Formula & Symmetry & Method & Result \\
\hline
thallium tetrathiophosphate & Pnma & r²SCAN+rVV10 & principal component of the electric field gradient at the phosphorus site 0.67 ×10²¹ V/m²; η of the EFG at P 0.23 \\
K$_2$AgNbTe$_4$ & Fddd & r²SCAN+rVV10 & principal component of the electric field gradient at the potassium site 0.46 ×10²¹ V/m²; η of the EFG at K 0.31; absolute value of the nuclear quadrupole coupling constant of potassium 0.677 MHz; highest nuclear quadrupole resonance frequency of potassium 0.344 MHz; principal component of the electric field gradient at the silver site -4.12 ×10²¹ V/m²; η of the EFG at Ag 0.20 \\
LaNi$_2$SnSb & P4/nmm & r2SCAN & principal component of the electric field gradient at the antimony site 2.53 ×10²¹ V/m²; η of the EFG at Sb 0.00; absolute value of the nuclear quadrupole coupling constant of antimony 33.3 MHz; highest nuclear quadrupole resonance frequency of antimony 9.98 MHz \\
MgTi$_5$ & Cm & r2SCAN & principal component of the electric field gradient at the magnesium site 1.45 ×10²¹ V/m²; η of the EFG at Mg 0.49; absolute value of the nuclear quadrupole coupling constant of magnesium 6.96 MHz; highest nuclear quadrupole resonance frequency of magnesium 2.00 MHz \\
Hf$_2$Co$_3$Zn & R$\bar{3}$m & r2SCAN & principal component of the electric field gradient at the hafnium site -1.75 ×10²¹ V/m²; η of the EFG at Hf 0.00; absolute value of the nuclear quadrupole coupling constant of hafnium 143 MHz; highest nuclear quadrupole resonance frequency of hafnium 30.6 MHz; principal component of the electric field gradient at the cobalt site 2.82 ×10²¹ V/m²; η of the EFG at Co 0.23 \\
SrYAuSe3 & C2/m & r²SCAN+rVV10 & principal component of the electric field gradient at the strontium site -2.53 ×10²¹ V/m²; η of the EFG at Sr 0.94; absolute value of the nuclear quadrupole coupling constant of strontium 18.6 MHz; highest nuclear quadrupole resonance frequency of strontium 2.87 MHz; principal component of the electric field gradient at the yttrium site 1.95 ×10²¹ V/m²; η of the EFG at Y 0.38 \\
Y$_5$SbS$_5$ & C2/m & r²SCAN+rVV10 & principal component of the electric field gradient at the antimony site 1.58 ×10²¹ V/m²; η of the EFG at Sb 0.37; absolute value of the nuclear quadrupole coupling constant of antimony 20.8 MHz; highest nuclear quadrupole resonance frequency of antimony 6.08 MHz \\
Cs4ThO4 & C2/m & r²SCAN+rVV10 & principal component of the electric field gradient at the thorium site 55.5 ×10²¹ V/m²; η of the EFG at Th 0.10; absolute value of the nuclear quadrupole coupling constant of thorium 4172 MHz; highest nuclear quadrupole resonance frequency of thorium 1249 MHz \\